Computed values

cubic Rh5IrS8 (rhodium iridium sulfide) [F-43m] was studied in r²SCAN, where its zz component of the Ir electric-field-gradient tensor in its principal axis system equals 0.00 ×10²¹ V/m².
Sc2Ni6Ga [C2/m] was studied in r²SCAN, where its average volume of scandium atoms by Bader partitioning equals 10.7 Å^3, its average volume of nickel atoms by Bader partitioning equals 13.9 Å^3 and its average volume of gallium atoms by Bader partitioning equals 14.0 Å^3.
Within r²SCAN + SOC, rhombohedral La4Ti3O12 (lanthanum titanium oxide) [R-3] is found to have a spin-orbit split-off energy of 0.11 eV, a hole-band spin splitting of 0.00 meV, a linear-in-k valence-band spin-splitting parameter of 0.00 eV Å, a spin splitting Δ_CB of 0.00 meV and a spin-splitting parameter α of the conduction band of 0.00 eV Å.
monoclinic VCrSi4 (vanadium chromium silicide) [C2/m] was studied in r²SCAN, where its interband part of Im ε(ω) at a photon energy of 3 eV equals 17 and its interband part of Im ε(ω) at a photon energy of 5 eV equals 32.
Within r²SCAN, trigonal Sc4C (scandium carbide) [P-3m1] is found to have an average volume per atom of 21.0 Å3/atom.
monoclinic KYFeCl6 (potassium yttrium iron chloride) [C2] was studied in r²SCAN+U+rVV10, where its net spin moment equals 0.44 μ_B/atom.
Within r²SCAN+rVV10, triclinic C6H17NO2P2 [P-1] is found to have a computed lowest direct bandgap of 5.06 eV.
Au6GaSn [R-3] was studied in r²SCAN, where its bare Drude plasma energy equals 5.75 eV, its energy of the lowest plasmon mode equals 11.18 eV, its localised surface plasmon Q factor (−ε_1/ε_2) for 633 nm light equals 0.59, its solar absorptance of an opaque sample equals 28 %, its daylight transmission at 10 nm thickness equals 19 % and its hyperbolic spectral bandwidth Δ(ħω) equals 0.00 eV.
rhombohedral CsCeIn2Br6 (cesium cerium indium bromide) [R3] was studied in r²SCAN+U shifted to the HSE06 gap, where its zero-frequency electronic refractive index equals 1.81, its optical dielectric constant equals 3.26, its optical constant n at 589 nm equals 1.85, its static electronic birefringence equals 0.015, its optical birefringence at 589 nm equals 0.017 and its Abbe value equals 23.
cubic Rb2LiCeI6 (rubidium lithium cerium iodide) [Fm-3m] was studied in r²SCAN+U, where its frequency of the uppermost I NQR line equals 57.0 MHz.
triclinic ordered Hf0.875Ti0.125O2 [P1] was studied in r²SCAN, where its shear elastic modulus equals 102 GPa, its Young modulus equals 252 GPa, its Poisson's coefficient ν equals 0.24, its mass density equals 9.78 g/cm³, its B equals 147 GPa and its universal anisotropy index A^U equals 0.85.
Within r²SCAN, tetragonal La2TiAu3Ge4 (lanthanum titanium gold germanide) [P-4m2] is found to have a La 5d partial density of states at the Fermi level per eV per La atom of 0.62, a La 4f partial density of states at the Fermi level per eV per La atom of 0.078, a Ti 3d partial density of states at the Fermi level per eV per Ti atom of 1.35, an Au 5d partial density of states at the Fermi level per eV per Au atom of 0.089, a Ge 4s partial density of states at the Fermi level per eV per Ge atom of 0.027 and a Ge 4p partial density of states at the Fermi level per eV per Ge atom of 0.19.
TiTaN2 [P4/mmm] was studied in r²SCAN, where its density of states at the Fermi energy including spin-orbit interaction equals 0.42 per eV per atom and its spin-orbit-corrected cohesive energy E_coh equals 6.93 eV/atom.
trigonal LiAcBiH (lithium actinium bismuth hydride) [P3m1] was studied in r²SCAN, where its zz component of the Bi electric-field-gradient tensor in its principal axis system equals 3.92 ×10²¹ V/m², its η_Q(Bi) equals 0.00, its magnitude of the Bi quadrupole coupling constant equals 40.0 MHz, its frequency of the uppermost Bi NQR line equals 6.67 MHz, its zz component of the H electric-field-gradient tensor in its principal axis system equals -0.045 ×10²¹ V/m² and its η_Q(H) equals 0.00.
Within r²SCAN, CaAgO2 [C2/m] is found to have a R(450 nm) of 28 %, a R(550 nm) of 35 %, a R(633 nm) of 44 % and a R(650 nm) of 44 %.
triclinic C12H8O4 [P-1] was studied in r²SCAN+rVV10, where its computed E_gap equals 2.27 eV.
hexagonal Ta3SnB2 (tantalum tin boride) [P6_3/mmc] was studied in r²SCAN, where its shear elastic modulus equals 113 GPa, its Young modulus equals 283 GPa, its Poisson's coefficient ν equals 0.26, its mass density equals 12.8 g/cm³, its B equals 194 GPa and its universal anisotropy index A^U equals 0.29.
tetragonal La3Ga2 intermetallic [P4/mbm] was studied in r²SCAN, where its interband part of Im ε(ω) at a photon energy of 0.5 eV equals 61, its interband part of Im ε(ω) at a photon energy of 0.75 eV equals 57, its interband part of Im ε(ω) at a photon energy of 1 eV equals 47, its interband part of Im ε(ω) at a photon energy of 1.25 eV equals 31, its interband part of Im ε(ω) at a photon energy of 1.5 eV equals 25 and its interband part of Im ε(ω) at a photon energy of 2 eV equals 15.
monoclinic Na2HfSnTe4 (sodium hafnium tin telluride) [P2/m] was studied in r²SCAN+rVV10, where its interband part of Im ε(ω) at a photon energy of 0.5 eV equals 0.49, its interband part of Im ε(ω) at a photon energy of 0.75 eV equals 0.32, its interband part of Im ε(ω) at a photon energy of 1 eV equals 1.3, its interband part of Im ε(ω) at a photon energy of 1.25 eV equals 7.1, its interband part of Im ε(ω) at a photon energy of 1.5 eV equals 14 and its interband part of Im ε(ω) at a photon energy of 2 eV equals 5.5.
Within r²SCAN+U shifted to the HSE06 gap, orthorhombic TlAlVF6 (thallium aluminum vanadium fluoride) [Imma] is found to have a computed absorption onset relative to the band gap of 0.09 eV, a direct optical absorption onset E_onset at 10 μm⁻¹ of 7.23 eV, an α_direct at λ = 589 nm of 0.00 per μm and a η_max of an ideal 0.5 μm thick solar cell (direct transitions only) of 7.2 %.
tetragonal Rh2Pt6Sn intermetallic [P4_2/mnm] was studied in r²SCAN, where its interband part of Im ε(ω) at a photon energy of 3 eV equals 13 and its interband part of Im ε(ω) at a photon energy of 5 eV equals 5.9.
hexagonal Sr2Au6Sn3 intermetallic [P-62m] was studied in r²SCAN, where its ratio of absorption cross-section to particle volume for a small sphere suspended in water at wavelengths of 400 to 700 nm equals 23 μm²/μm³ and its ratio of absorption cross-section to particle volume for a small sphere suspended in water at wavelengths of 700 to 1350 nm equals 5.2 μm²/μm³.
Within r²SCAN, monoclinic Pm2CN2S2 [C2/m] is found to have an electron m* at 10° relative to the a axis of 0.81 mₑ, an effective electron mass in the b direction of 1.3 mₑ and an electron m* at 10° relative to the a–b plane normal of 1.4 mₑ.
orthorhombic SrAu2Sn intermetallic [Pnma] was studied in r²SCAN, where its plasma frequency equals 3.16 eV, its √⟨v_F²⟩ equals 5.53 ×10⁵ m/s, its electrical resistivity times electron MFP equals 28.7 ×10⁻¹⁶ Ω m², its ω_p,min equals 2.65 eV, its maximum Drude plasma frequency equals 3.92 eV and its figure of merit ρλ along the optimal transport axis equals 20.2 ×10⁻¹⁶ Ω m².
monoclinic Hf4VSn intermetallic [C2/c] was studied in r²SCAN, where its Curie point temperature equals 11 K, its mean-field ordering temperature equals 14 K, its paramagnetic Curie–Weiss temperature equals 14 K and its total magnon bandwidth W_mag equals 66 meV.
Within r²SCAN+rVV10 shifted to the HSE06 gap, orthorhombic Ba3SeS2 [Immm] is found to have a zero-frequency electronic refractive index of 2.13, an optical dielectric constant of 4.54, an optical constant n at 589 nm of 2.24, a static electronic birefringence of 0.002, an optical birefringence at 589 nm of 0.002 and an Abbe value of 13.
Within r²SCAN, hexagonal AlTi4GeC2 [P-6m2] is found to have an absorptive part ε_2 of the interband dielectric function averaged from 800 to 2500 nm of 29.
TaRuCu2 [I4/mmm] was studied in r²SCAN, where its Cu–Cu nearest-neighbor distance equals 2.57 Å and its closest Ta–Ru contact distance equals 2.57 Å.
Within r²SCAN+rVV10, C4H4O6Pb [P212121] is found to have a compression modulus of 38 GPa.
Within r²SCAN, BaZn3P3 [Pm-3n] is found to have a mean Bader charge on barium atoms of 1.51 e, a mean Bader charge on zinc atoms of 0.52 e and a mean Bader charge on phosphorus atoms of -1.02 e.
Within r²SCAN+rVV10, triclinic CaSb3 (calcium antimonide) [P-1] (remark: metallic, and in good metals electrons carry most of the heat) is found to have a B/G ratio of 1.58, a longitudinal wave velocity of 3.48 km s⁻¹, a shear-wave speed c_s of 2.04 km s⁻¹, an average sound velocity of 2.26 km s⁻¹, a Debye characteristic temperature of 217 K and a theoretical minimum κ_L of 0.44 W/m-K.
Within r²SCAN, NiAu [P4/nmm] is found to have a Ni–Ni nearest-neighbor distance of 2.39 Å and a closest Ni–Au contact distance of 2.68 Å.